Y₂CuZn₄Al₃ [P4̄m2, No. 115]
functional: r2SCAN
electric field gradient (EFG) V_zz at yttrium nuclei: 3.82 ×10²¹ V/m²
yttrium electric field gradient (EFG) asymmetry parameter: 0.32
electric field gradient (EFG) V_zz at copper nuclei: -0.65 ×10²¹ V/m²
copper electric field gradient (EFG) asymmetry parameter: 0.00
magnitude of e²qQ/h at the Cu site: 3.44 MHz
max. NQR freq. (Cu): 1.72 MHz

MgNb₅Rh₆ [P2/m, No. 10]
functional: r2SCAN
electric field gradient (EFG) V_zz at magnesium nuclei: -0.56 ×10²¹ V/m²
magnesium electric field gradient (EFG) asymmetry parameter: 0.63
magnitude of e²qQ/h at the Mg site: 2.71 MHz
max. NQR freq. (Mg): 0.763 MHz

Li2YNpTe4 [P2/m]
functional: r²SCAN+rVV10
electric field gradient (EFG) V_zz at yttrium nuclei: -0.49 ×10²¹ V/m²
yttrium electric field gradient (EFG) asymmetry parameter: 0.05

NiRh₄ZnIn₂ [P4/mmm, No. 123]
functional: r2SCAN
electric field gradient (EFG) V_zz at zinc nuclei: -0.08 ×10²¹ V/m²
zinc electric field gradient (EFG) asymmetry parameter: 0.00
magnitude of e²qQ/h at the Zn site: 0.224 MHz
max. NQR freq. (Zn): 0.067 MHz

CaPt₂Ga₄ [Pnma, No. 62]
functional: r2SCAN
electric field gradient (EFG) V_zz at calcium nuclei: 1.66 ×10²¹ V/m²
calcium electric field gradient (EFG) asymmetry parameter: 0.53
magnitude of e²qQ/h at the Ca site: 1.64 MHz
max. NQR freq. (Ca): 0.341 MHz

Tl₂W₂O₇ [P2₁/c, No. 14]
functional: r2SCAN
electric field gradient (EFG) V_zz at thallium nuclei: 8.70 ×10²¹ V/m²
thallium electric field gradient (EFG) asymmetry parameter: 0.62
electric field gradient (EFG) V_zz at tungsten nuclei: -17.6 ×10²¹ V/m²
tungsten electric field gradient (EFG) asymmetry parameter: 0.94

Pt₃ZnAl₂ [P4/mmm, No. 123]
functional: r2SCAN
electric field gradient (EFG) V_zz at zinc nuclei: -1.96 ×10²¹ V/m²
zinc electric field gradient (EFG) asymmetry parameter: 0.00
magnitude of e²qQ/h at the Zn site: 5.78 MHz
max. NQR freq. (Zn): 1.73 MHz
electric field gradient (EFG) V_zz at aluminum nuclei: -0.57 ×10²¹ V/m²
aluminum electric field gradient (EFG) asymmetry parameter: 0.00

NaInTe [Cmcm, No. 63]
functional: r²SCAN+rVV10
electric field gradient (EFG) V_zz at sodium nuclei: 0.20 ×10²¹ V/m²
sodium electric field gradient (EFG) asymmetry parameter: 0.67
magnitude of e²qQ/h at the Na site: 0.503 MHz
max. NQR freq. (Na): 0.269 MHz
electric field gradient (EFG) V_zz at indium nuclei: -19.4 ×10²¹ V/m²
indium electric field gradient (EFG) asymmetry parameter: 0.72

Sr₃Fe₂TiO₉ [P4/mmm, No. 123]
functional: r²SCAN+U
electric field gradient (EFG) V_zz at iron nuclei: -2.18 ×10²¹ V/m²
iron electric field gradient (EFG) asymmetry parameter: 0.00
electric field gradient (EFG) V_zz at titanium nuclei: 2.74 ×10²¹ V/m²
titanium electric field gradient (EFG) asymmetry parameter: 0.00
magnitude of e²qQ/h at the Ti site: 16.4 MHz
max. NQR freq. (Ti): 3.51 MHz

Zn5Ga2 [Ibam]
functional: r2SCAN
electric field gradient (EFG) V_zz at gallium nuclei: 1.08 ×10²¹ V/m²
gallium electric field gradient (EFG) asymmetry parameter: 0.87
magnitude of e²qQ/h at the Ga site: 4.48 MHz
max. NQR freq. (Ga): 2.51 MHz

Ba₂CmO₄ [Pbam, No. 55]
functional: r2SCAN
electric field gradient (EFG) V_zz at barium nuclei: -12.6 ×10²¹ V/m²
barium electric field gradient (EFG) asymmetry parameter: 0.65
magnitude of e²qQ/h at the Ba site: 72.0 MHz
max. NQR freq. (Ba): 38.4 MHz

ScNiCu [Cmcm]
functional: r2SCAN
electric field gradient (EFG) V_zz at scandium nuclei: 2.01 ×10²¹ V/m²
scandium electric field gradient (EFG) asymmetry parameter: 0.50
magnitude of e²qQ/h at the Sc site: 10.7 MHz
max. NQR freq. (Sc): 2.23 MHz
electric field gradient (EFG) V_zz at nickel nuclei: 3.79 ×10²¹ V/m²
nickel electric field gradient (EFG) asymmetry parameter: 0.19

Er₃Ru₂Ge₃ [Cmcm, No. 63]
functional: r2SCAN
electric field gradient (EFG) V_zz at ruthenium nuclei: -6.00 ×10²¹ V/m²
ruthenium electric field gradient (EFG) asymmetry parameter: 0.54
magnitude of e²qQ/h at the Ru site: 66.8 MHz
max. NQR freq. (Ru): 19.0 MHz

Ra2LaCu2TaO8 [P4/mmm]
functional: r²SCAN+U
electric field gradient (EFG) V_zz at radium nuclei: 6.54 ×10²¹ V/m²
radium electric field gradient (EFG) asymmetry parameter: 0.00
electric field gradient (EFG) V_zz at lanthanum nuclei: -7.53 ×10²¹ V/m²
lanthanum electric field gradient (EFG) asymmetry parameter: 0.00
magnitude of e²qQ/h at the La site: 37.5 MHz
max. NQR freq. (La): 8.04 MHz

Ta2V4C3P3 [C2/c]
functional: r2SCAN
electric field gradient (EFG) V_zz at tantalum nuclei: -4.13 ×10²¹ V/m²
tantalum electric field gradient (EFG) asymmetry parameter: 0.26
magnitude of e²qQ/h at the Ta site: 316 MHz
max. NQR freq. (Ta): 67.3 MHz

VRh₄Pt [Cmmm, No. 65]
functional: r2SCAN
electric field gradient (EFG) V_zz at vanadium nuclei: 1.15 ×10²¹ V/m²
vanadium electric field gradient (EFG) asymmetry parameter: 0.34
magnitude of e²qQ/h at the V site: 1.44 MHz
max. NQR freq. (V): 0.305 MHz

La₃Pd₂Zn₄ [C2/m, No. 12]
functional: r2SCAN
electric field gradient (EFG) V_zz at palladium nuclei: 11.8 ×10²¹ V/m²
palladium electric field gradient (EFG) asymmetry parameter: 0.42
magnitude of e²qQ/h at the Pd site: 188 MHz
max. NQR freq. (Pd): 54.6 MHz

LaNi₂Sn₂ [P4/nmm, No. 129]
functional: r2SCAN
electric field gradient (EFG) V_zz at lanthanum nuclei: 3.47 ×10²¹ V/m²
lanthanum electric field gradient (EFG) asymmetry parameter: 0.00
magnitude of e²qQ/h at the La site: 17.3 MHz
max. NQR freq. (La): 3.70 MHz

Ta₂MnRu [P4/mmm, No. 123]
functional: r2SCAN
electric field gradient (EFG) V_zz at tantalum nuclei: -1.50 ×10²¹ V/m²
tantalum electric field gradient (EFG) asymmetry parameter: 0.20
magnitude of e²qQ/h at the Ta site: 115 MHz
max. NQR freq. (Ta): 24.5 MHz
electric field gradient (EFG) V_zz at manganese nuclei: -1.36 ×10²¹ V/m²
manganese electric field gradient (EFG) asymmetry parameter: 0.00

Y₂AgSi₂ [P4/mbm, No. 127]
functional: r2SCAN
electric field gradient (EFG) V_zz at yttrium nuclei: 4.78 ×10²¹ V/m²
yttrium electric field gradient (EFG) asymmetry parameter: 0.84
electric field gradient (EFG) V_zz at silver nuclei: 0.25 ×10²¹ V/m²
silver electric field gradient (EFG) asymmetry parameter: 0.00
electric field gradient (EFG) V_zz at silicon nuclei: -3.85 ×10²¹ V/m²
silicon electric field gradient (EFG) asymmetry parameter: 0.28

CrPHS [R3m]
functional: r²SCAN+rVV10
electric field gradient (EFG) V_zz at hydrogen nuclei: 1.61 ×10²¹ V/m²
hydrogen electric field gradient (EFG) asymmetry parameter: 0.00
magnitude of e²qQ/h at the H site: 0.111 MHz
max. NQR freq. (H): 0.084 MHz
electric field gradient (EFG) V_zz at sulfur nuclei: -4.16 ×10²¹ V/m²
sulfur electric field gradient (EFG) asymmetry parameter: 0.00

Ba2Pt3InGa4 [P-4m2]
functional: r2SCAN
electric field gradient (EFG) V_zz at barium nuclei: 2.46 ×10²¹ V/m²
barium electric field gradient (EFG) asymmetry parameter: 0.16
magnitude of e²qQ/h at the Ba site: 14.0 MHz
max. NQR freq. (Ba): 7.04 MHz
electric field gradient (EFG) V_zz at indium nuclei: -8.02 ×10²¹ V/m²
indium electric field gradient (EFG) asymmetry parameter: 0.00

Ca8NiPd2 [Cm]
functional: r2SCAN
electric field gradient (EFG) V_zz at nickel nuclei: 1.08 ×10²¹ V/m²
nickel electric field gradient (EFG) asymmetry parameter: 0.72
magnitude of e²qQ/h at the Ni site: 4.25 MHz
max. NQR freq. (Ni): 2.30 MHz
electric field gradient (EFG) V_zz at palladium nuclei: -7.49 ×10²¹ V/m²
palladium electric field gradient (EFG) asymmetry parameter: 0.39

AgBeAsO₄ [I4̄, No. 82]
functional: r2SCAN
electric field gradient (EFG) V_zz at silver nuclei: 6.80 ×10²¹ V/m²
silver electric field gradient (EFG) asymmetry parameter: 0.00
electric field gradient (EFG) V_zz at beryllium nuclei: 0.035 ×10²¹ V/m²
beryllium electric field gradient (EFG) asymmetry parameter: 0.00
magnitude of e²qQ/h at the Be site: 0.045 MHz
max. NQR freq. (Be): 0.023 MHz

Y₂Ir₃Ge₅ [Ibam, No. 72]
functional: r2SCAN
electric field gradient (EFG) V_zz at yttrium nuclei: -2.73 ×10²¹ V/m²
yttrium electric field gradient (EFG) asymmetry parameter: 0.96

Hf₃Zr₃MnSn₂ [P6̄2m, No. 189]
functional: r2SCAN
electric field gradient (EFG) V_zz at tin nuclei: 13.8 ×10²¹ V/m²
tin electric field gradient (EFG) asymmetry parameter: 0.02

Sc3Ni11Ge4 [P63/mmc]
functional: r2SCAN
electric field gradient (EFG) V_zz at scandium nuclei: 0.77 ×10²¹ V/m²
scandium electric field gradient (EFG) asymmetry parameter: 0.06
magnitude of e²qQ/h at the Sc site: 4.08 MHz
max. NQR freq. (Sc): 0.873 MHz

C₁₆H₁₂FeO₂Se [P1̄, No. 2]
functional: r²SCAN+rVV10
electric field gradient (EFG) V_zz at iron nuclei: 8.76 ×10²¹ V/m²
iron electric field gradient (EFG) asymmetry parameter: 0.42
electric field gradient (EFG) V_zz at selenium nuclei: -49.3 ×10²¹ V/m²
selenium electric field gradient (EFG) asymmetry parameter: 0.82

NaCuMnSe₂S [Cmcm, No. 63]
functional: r2SCAN
electric field gradient (EFG) V_zz at selenium nuclei: -12.1 ×10²¹ V/m²
selenium electric field gradient (EFG) asymmetry parameter: 0.15
electric field gradient (EFG) V_zz at sulfur nuclei: 7.03 ×10²¹ V/m²
sulfur electric field gradient (EFG) asymmetry parameter: 0.62
magnitude of e²qQ/h at the S site: 11.8 MHz
max. NQR freq. (S): 6.26 MHz

KNaMg₂Si₄O₁₀F₂ [C2/m, No. 12]
functional: r2SCAN
electric field gradient (EFG) V_zz at silicon nuclei: -2.52 ×10²¹ V/m²
silicon electric field gradient (EFG) asymmetry parameter: 0.11
electric field gradient (EFG) V_zz at fluorine nuclei: -1.95 ×10²¹ V/m²
fluorine electric field gradient (EFG) asymmetry parameter: 0.41

CrNi15Ge4 [P4/mmm]
functional: r2SCAN
electric field gradient (EFG) V_zz at chromium nuclei: 1.87 ×10²¹ V/m²
chromium electric field gradient (EFG) asymmetry parameter: 0.00
magnitude of e²qQ/h at the Cr site: 6.78 MHz
max. NQR freq. (Cr): 3.39 MHz

C12H10Br3N2Sb [P-1]
functional: r²SCAN+rVV10
electric field gradient (EFG) V_zz at antimony nuclei: 13.2 ×10²¹ V/m²
antimony electric field gradient (EFG) asymmetry parameter: 0.99
magnitude of e²qQ/h at the Sb site: 174 MHz
max. NQR freq. (Sb): 46.0 MHz